Relaxed structures from a DFT study of AlEt3 adsorbed on α-cristobalite SiO2(101) with 4.9 F per nm²

They can include metastable forms and reference structures, such as a clean host or a free molecule. Learned potentials proposed many of the starting structures, and made any amorphous part.

A slab (AlC6F8H23O56Si32), relaxed in r2SCAN+rVV10 with the first 40 atoms held:
126
Lattice="12.8567 0 0 -2.0524 12.6918 0 0 0 29" pbc="T T F"
H 7.08 2.814 5
H 3.353 5.987 5
H -0.375 9.16 5
H 8.755 12.333 5
H 1.73 0.184 5.474
H 10.859 3.357 5.474
H 7.132 6.53 5.474
H 3.405 9.703 5.474
O 5.86 1.102 6.332
O 2.133 4.275 6.332
O 11.262 7.448 6.332
O 7.535 10.621 6.332
Si 6.589 2.542 6.355
Si 2.862 5.715 6.355
Si -0.866 8.888 6.355
Si 8.264 12.061 6.355
Si 2.254 0.294 6.843
O 9.267 0.518 6.773
Si 11.383 3.467 6.843
O 5.539 3.691 6.773
Si 7.656 6.64 6.843
O 1.812 6.864 6.773
Si 3.929 9.813 6.843
O 10.941 10.037 6.773
O 0 2.816 6.898
O 9.129 5.989 6.898
O 5.402 9.162 6.898
O 1.675 12.335 6.898
Si 5.232 0.017 7.345
O 2.383 1.84 7.29
Si 1.505 3.19 7.345
O 11.512 5.013 7.29
Si 10.634 6.363 7.345
O 7.785 8.186 7.29
Si 6.907 9.536 7.345
O 4.058 11.358 7.29
O 7.806 2.577 7.414
O 4.078 5.75 7.414
O 0.351 8.923 7.414
O 9.48 12.096 7.414
Si 9.104 1.718 7.846
Si 5.377 4.891 7.847
Si 1.65 8.067 7.841
Si 10.778 11.237 7.847
O 10.407 2.674 7.866
O 6.68 5.846 7.865
O 2.954 9.02 7.866
O -0.775 12.193 7.865
O 5.261 0.642 8.835
O 1.532 3.818 8.836
O 10.659 6.995 8.832
O 6.937 10.159 8.836
O 8.905 1.122 9.331
O 5.178 4.298 9.332
O 1.45 7.474 9.327
O 10.581 10.645 9.333
Si 4.704 0.359 10.323
O 0.242 2.082 10.3
Si 0.984 3.515 10.322
O 9.355 5.269 10.296
Si 10.09 6.706 10.313
O 5.652 8.441 10.325
Si 6.384 9.881 10.327
O 1.914 11.613 10.313
O 3.654 1.512 10.732
O -0.076 4.66 10.749
O 9.056 7.862 10.742
O 5.338 11.038 10.735
Si 9.511 1.272 10.824
Si 5.782 4.438 10.827
Si 2.07 7.626 10.812
Si -1.669 10.787 10.827
O 10.98 0.609 10.896
O 7.253 3.779 10.897
O 3.535 6.961 10.879
O -0.198 10.128 10.892
O 9.659 2.827 11.237
O 2.202 9.171 11.249
Si 12.49 0.982 11.309
Si 8.762 4.158 11.304
O 5.926 5.99 11.252
Si 5.04 7.329 11.319
Si 1.308 10.507 11.316
O -1.529 12.339 11.254
O 5.918 0.398 11.384
O 2.188 3.558 11.391
O 11.312 6.726 11.371
O 7.598 9.924 11.389
O 8.523 0.5 11.831
Si 3.498 2.712 11.804
O 4.802 3.65 11.826
Si -0.223 5.907 11.751
O 1.077 6.831 11.802
Si 8.898 9.071 11.805
O 10.201 10.01 11.83
Si 5.172 12.244 11.798
F 12.534 1.578 12.763
F 8.821 4.743 12.762
F 5.068 7.903 12.78
F 1.351 11.089 12.774
F 3.296 2.11 13.234
F -0.418 5.344 13.23
F 8.692 8.481 13.239
F 4.968 11.656 13.234
H 2.878 5.48 13.371
H -0.903 8.284 13.382
H 3.987 4.628 14.446
C 3.118 5.294 14.424
H 1.423 8.005 14.36
C -0.668 8.583 14.409
H -0.504 9.666 14.387
H 11.182 3.471 14.759
H 1.633 3.749 14.764
H 3.441 6.253 14.837
C 0.532 7.811 14.972
H 11.281 8.408 14.992
C 1.911 4.726 15.183
Al 0.309 5.87 15.269
H 10.662 5.763 15.742
C 11.268 3.684 15.829
H 0.787 8.233 15.955
C 11.522 5.176 16.091
H 12.086 3.065 16.206
H 2.215 4.495 16.214
H 10.348 3.324 16.3
H 11.554 5.352 17.175

A slab (AlC6F8H23O56Si32), relaxed in r2SCAN+rVV10 with the first 40 atoms held:
126
Lattice="12.8567 0 0 -2.0524 12.6918 0 0 0 29" pbc="T T F"
H 7.08 2.814 5
H 3.353 5.987 5
H -0.375 9.16 5
H 8.755 12.333 5
H 1.73 0.184 5.474
H 10.859 3.357 5.474
H 7.132 6.53 5.474
H 3.405 9.703 5.474
O 5.86 1.102 6.332
O 2.133 4.275 6.332
O 11.262 7.448 6.332
O 7.535 10.621 6.332
Si 6.589 2.542 6.355
Si 2.862 5.715 6.355
Si -0.866 8.888 6.355
Si 8.264 12.061 6.355
Si 2.254 0.294 6.843
O 9.267 0.518 6.773
Si 11.383 3.467 6.843
O 5.539 3.691 6.773
Si 7.656 6.64 6.843
O 1.812 6.864 6.773
Si 3.929 9.813 6.843
O 10.941 10.037 6.773
O 0 2.816 6.898
O 9.129 5.989 6.898
O 5.402 9.162 6.898
O 1.675 12.335 6.898
Si 5.232 0.017 7.345
O 2.383 1.84 7.29
Si 1.505 3.19 7.345
O 11.512 5.013 7.29
Si 10.634 6.363 7.345
O 7.785 8.186 7.29
Si 6.907 9.536 7.345
O 4.058 11.358 7.29
O 7.806 2.577 7.414
O 4.078 5.75 7.414
O 0.351 8.923 7.414
O 9.48 12.096 7.414
Si 9.106 1.721 7.841
Si 5.376 4.892 7.846
Si 1.649 8.064 7.846
Si 10.778 11.237 7.847
O 10.409 2.675 7.866
O 6.68 5.847 7.865
O 2.953 9.02 7.865
O -0.774 12.192 7.865
O 5.262 0.637 8.84
O 1.533 3.813 8.836
O 10.66 6.988 8.835
O 6.937 10.165 8.833
O 8.908 1.13 9.326
O 5.175 4.299 9.33
O 1.446 7.469 9.33
O 10.577 10.647 9.334
Si 4.679 0.355 10.318
O 0.228 2.099 10.313
Si 0.97 3.534 10.323
O 9.352 5.276 10.311
Si 10.098 6.709 10.322
O 5.62 8.435 10.284
Si 6.372 9.862 10.312
O 1.876 11.618 10.295
O 3.652 1.522 10.734
O -0.073 4.696 10.728
O 9.055 7.867 10.73
O 5.319 11.018 10.725
Si 9.514 1.289 10.816
Si 5.775 4.448 10.826
Si 2.045 7.62 10.825
Si -1.688 10.793 10.833
O 10.976 0.619 10.902
O 7.244 3.786 10.898
O 3.514 6.957 10.903
O -0.22 10.126 10.915
O 9.648 2.836 11.248
O 5.918 6.001 11.246
O 2.19 9.176 11.237
Si 12.485 0.992 11.322
Si 8.75 4.169 11.317
Si 5.025 7.335 11.303
Si 1.292 10.507 11.308
O -1.538 12.345 11.254
O 5.883 0.36 11.399
O 2.177 3.568 11.393
O 11.308 6.741 11.388
O 7.568 9.894 11.388
Si 5.171 12.248 11.747
O 8.505 0.507 11.795
Si 3.487 2.726 11.801
O 4.779 3.678 11.825
Si -0.24 5.896 11.796
O 1.055 6.849 11.831
Si 8.885 9.063 11.804
O 10.177 10.017 11.832
F 12.532 1.58 12.777
F 8.795 4.751 12.775
F 5.079 7.938 12.754
F 1.361 11.094 12.764
F 3.29 2.132 13.236
F -0.44 5.303 13.23
F 8.684 8.462 13.235
F 5.035 11.651 13.22
H 8.061 11.568 13.308
H 6.906 2.19 13.374
C 8.366 11.802 14.332
H 9.416 12.112 14.292
H 9.565 1.102 14.355
C 6.704 2.406 14.431
H 5.94 3.189 14.447
H 3.466 10.06 14.741
H 5.339 0.759 14.793
H 7.621 2.84 14.837
C 9.505 0.179 14.945
H 8.33 10.864 14.893
C 6.283 1.145 15.199
Al 5.563 12.384 15.261
H 5.811 9.886 15.693
C 3.668 10.183 15.809
H 9.908 0.463 15.929
C 5.111 10.647 16.06
H 6.033 1.427 16.231
H 2.94 10.907 16.185
H 3.446 9.224 16.287
H 5.294 10.691 17.142

A slab (AlC6F8H23O56Si32), relaxed in r2SCAN+rVV10 with the first 40 atoms held:
126
Lattice="12.8567 0 0 -2.0524 12.6918 0 0 0 29" pbc="T T F"
H 7.08 2.814 5
H 3.353 5.987 5
H -0.375 9.16 5
H 8.755 12.333 5
H 1.73 0.184 5.474
H 10.859 3.357 5.474
H 7.132 6.53 5.474
H 3.405 9.703 5.474
O 5.86 1.102 6.332
O 2.133 4.275 6.332
O 11.262 7.448 6.332
O 7.535 10.621 6.332
Si 6.589 2.542 6.355
Si 2.862 5.715 6.355
Si -0.866 8.888 6.355
Si 8.264 12.061 6.355
Si 2.254 0.294 6.843
O 9.267 0.518 6.773
Si 11.383 3.467 6.843
O 5.539 3.691 6.773
Si 7.656 6.64 6.843
O 1.812 6.864 6.773
Si 3.929 9.813 6.843
O 10.941 10.037 6.773
O 0 2.816 6.898
O 9.129 5.989 6.898
O 5.402 9.162 6.898
O 1.675 12.335 6.898
Si 5.232 0.017 7.345
O 2.383 1.84 7.29
Si 1.505 3.19 7.345
O 11.512 5.013 7.29
Si 10.634 6.363 7.345
O 7.785 8.186 7.29
Si 6.907 9.536 7.345
O 4.058 11.358 7.29
O 7.806 2.577 7.414
O 4.078 5.75 7.414
O 0.351 8.923 7.414
O 9.48 12.096 7.414
Si 9.106 1.721 7.841
Si 5.376 4.891 7.847
Si 1.649 8.064 7.846
Si 10.779 11.237 7.847
O 10.409 2.675 7.866
O 6.68 5.846 7.865
O 2.953 9.02 7.865
O -0.774 12.192 7.865
O 5.254 0.648 8.832
O 1.54 3.816 8.835
O 10.659 6.985 8.837
O 6.932 10.165 8.835
O 8.909 1.128 9.325
O 5.175 4.298 9.334
O 1.449 7.468 9.33
O 10.581 10.643 9.333
Si 4.687 0.35 10.311
O 0.263 2.092 10.321
Si 0.994 3.533 10.327
O 9.386 5.252 10.324
Si 10.114 6.695 10.329
O 5.66 8.406 10.286
Si 6.385 9.847 10.318
O 1.898 11.606 10.291
O 3.652 1.502 10.747
O -0.056 4.685 10.741
Si 9.531 1.265 10.811
Si 5.79 4.431 10.825
Si 2.06 7.613 10.821
O 9.065 7.847 10.751
Si -1.672 10.784 10.828
O 5.308 10.973 10.755
O 11.002 0.613 10.872
O 7.263 3.778 10.875
O 3.53 6.951 10.885
O -0.204 10.116 10.902
O 2.205 9.167 11.239
Si 12.505 0.982 11.313
O 9.652 2.807 11.266
Si 8.764 4.148 11.322
O 5.925 5.979 11.264
Si 5.04 7.318 11.303
Si 1.306 10.498 11.303
O -1.517 12.335 11.25
O 5.914 0.367 11.362
O 2.209 3.575 11.388
O 11.333 6.742 11.384
O 7.59 9.897 11.385
Si 5.179 12.233 11.743
O 8.55 0.437 11.781
Si 3.504 2.714 11.807
O 4.814 3.642 11.831
Si -0.221 5.893 11.801
O 1.08 6.838 11.833
Si 8.901 9.058 11.808
O 10.195 10.009 11.832
F 12.531 1.556 12.775
F 8.794 4.742 12.775
F 5.078 7.928 12.751
F 1.368 11.088 12.758
H 6.775 1.975 13.228
F 3.296 2.13 13.244
F -0.427 5.309 13.239
F 8.693 8.481 13.247
F 4.98 11.681 13.229
H 7.731 11.558 13.749
H 8.28 2.278 14.06
C 7.237 1.979 14.224
H 10.24 0.434 14.4
H 6.566 4.043 14.618
C 7.954 12.093 14.678
H 3.384 10.237 14.921
H 2.582 12.661 15.029
Al 7.156 0.187 15.081
C 6.52 3.046 15.07
H 8.871 11.654 15.083
H 5.464 2.8 15.206
C 6.778 12.021 15.664
C 3.346 12.277 15.719
C 3.191 10.756 15.865
H 6.58 10.972 15.919
H 6.957 3.135 16.068
H 2.187 10.465 16.187
H 3.895 10.35 16.595
H 7.085 12.481 16.613
H 5.166 0.068 16.677

A slab (AlC6F8H23O56Si32), relaxed in r2SCAN+rVV10 with the first 40 atoms held:
126
Lattice="12.8567 0 0 -2.0524 12.6918 0 0 0 29" pbc="T T F"
H 7.08 2.814 5
H 3.353 5.987 5
H -0.375 9.16 5
H 8.755 12.333 5
H 1.73 0.184 5.474
H 10.859 3.357 5.474
H 7.132 6.53 5.474
H 3.405 9.703 5.474
O 5.86 1.102 6.332
O 2.133 4.275 6.332
O 11.262 7.448 6.332
O 7.535 10.621 6.332
Si 6.589 2.542 6.355
Si 2.862 5.715 6.355
Si -0.866 8.888 6.355
Si 8.264 12.061 6.355
Si 2.254 0.294 6.843
O 9.267 0.518 6.773
Si 11.383 3.467 6.843
O 5.539 3.691 6.773
Si 7.656 6.64 6.843
O 1.812 6.864 6.773
Si 3.929 9.813 6.843
O 10.941 10.037 6.773
O 0 2.816 6.898
O 9.129 5.989 6.898
O 5.402 9.162 6.898
O 1.675 12.335 6.898
Si 5.232 0.017 7.345
O 2.383 1.84 7.29
Si 1.505 3.19 7.345
O 11.512 5.013 7.29
Si 10.634 6.363 7.345
O 7.785 8.186 7.29
Si 6.907 9.536 7.345
O 4.058 11.358 7.29
O 7.806 2.577 7.414
O 4.078 5.75 7.414
O 0.351 8.923 7.414
O 9.48 12.096 7.414
Si 9.104 1.718 7.846
Si 5.377 4.892 7.844
Si 1.65 8.066 7.845
Si 10.778 11.237 7.846
O 10.408 2.673 7.866
O 6.679 5.848 7.866
O 2.955 9.018 7.865
O -0.774 12.191 7.865
O 5.255 0.645 8.834
O 1.531 3.817 8.835
O 10.668 6.986 8.835
O 6.939 10.163 8.836
O 8.9 1.123 9.33
O 5.174 4.303 9.33
O 1.454 7.475 9.332
O 10.571 10.642 9.329
Si 4.695 0.35 10.318
O 0.236 2.084 10.298
Si 0.971 3.523 10.32
O 9.365 5.263 10.305
Si 10.108 6.699 10.32
O 5.646 8.432 10.295
Si 6.384 9.876 10.322
O 1.918 11.596 10.295
O 3.636 1.49 10.741
O -0.085 4.668 10.737
O 9.06 7.856 10.723
O 5.331 11.019 10.745
Si 9.505 1.267 10.824
Si 5.776 4.427 10.825
Si 2.042 7.619 10.831
Si -1.679 10.786 10.822
O 10.975 0.606 10.891
O 7.251 3.782 10.89
O 3.521 6.97 10.912
O -0.209 10.126 10.885
O 9.648 2.819 11.248
O -1.536 12.337 11.247
Si 12.484 0.983 11.304
Si 8.76 4.157 11.308
O 5.912 5.982 11.261
Si 5.037 7.322 11.281
O 2.181 9.165 11.269
Si 1.296 10.508 11.309
O 5.912 0.389 11.377
O 2.182 3.558 11.384
O 11.314 6.73 11.389
O 7.586 9.894 11.396
O 8.518 0.486 11.826
Si 3.483 2.703 11.799
O 4.793 3.632 11.81
Si -0.24 5.875 11.799
O 1.066 6.811 11.815
Si 8.902 9.052 11.797
O 10.194 10.006 11.829
Si 5.163 12.236 11.797
F 5.12 7.95 12.747
F 12.526 1.569 12.761
F 8.797 4.741 12.766
F 1.324 11.121 12.754
F 3.279 2.122 13.237
F -0.439 5.296 13.238
F 8.71 8.444 13.226
F 4.95 11.658 13.236
H 3.599 5.583 13.58
H 3.193 9.634 14.01
H 6.05 5.029 14.101
H 1.37 7.82 14.1
H 6.617 9.845 14.361
H 4.986 3.732 14.643
C 4.027 5.721 14.586
C 5.231 4.788 14.786
Al 4.454 7.625 14.907
C 1.587 8.502 14.926
C 3.039 8.995 14.89
H 0.862 9.32 14.875
H 6.985 7.445 15.152
H 3.212 5.418 15.257
C 6.614 9.565 15.418
C 6.226 8.092 15.61
H 3.214 9.675 15.735
H 5.642 4.89 15.793
H 1.375 7.945 15.842
H 7.61 9.793 15.811
H 5.907 10.236 15.912
H 6.265 7.843 16.679
